DFT results

compound & space group & case & method & remark & result \\
\hline
Na$_{3}$LiC$_{4}$N$_{4}$ & #6 & - & PBEsol & doubtful & m$_{e}$* 2.06 mₑ \\
Cs2NaVO4 & P21/m & (010) surface, 6.1 Å film & r2SCAN+D3(BJ) & doubtful: it includes the strain energy of another functional's geometry & γ$_{surf}$ 0.40 J m-2 \\
Y$_{3}$CuAl$_{3}$ & #2 & - & N12 & - & density of electronic states g(E) within roughly 0.4 eV on either side of the Fermi level 0.865 states/eV per atom \\
LaMn$_{2}$Al$_{2}$C & #123 & neutral aluminum antisite on the manganese site, 24-atom supercell, referenced to the pure elements & PET-OMat-S (machine-learned potential) & - & formation energy E$_{f}$ 1.14 eV \\
MgZrRhZn & F-43m & - & r²SCAN & - & volume 16.8 Å3/atom \\
NbCo$_{3}$ & - & (0001)-oriented film, roughly 14 Å in thickness, outermost Co sites occupied by Rh & PBEsol & doubtful: the result may have an error that comes from the set-up or the analysis & distance from a substituent to the closest unsubstituted atom of the slab 2.554 angstrom \\
La$_{2}$Pd$_{5}$Ge$_{2}$ & #123 & neutral palladium-site vacancy (14-fold site), cell size N$_{atoms}$ = 36 & HSE06 & - & density of electronic states g(E) within roughly 0.4 eV on either side of the Fermi level 0.400 states/eV per atom \\
NaAcPo$_{2}$ & #166 & - & HSE06 & - & ΔE$_{f}$ -1.39 eV per atom \\